Simulation summary

compound	symmetry	theory	calculated band gap [eV]
orthorhombic Au3CuIn	Pmmn, orthorhombic	HISS	0.00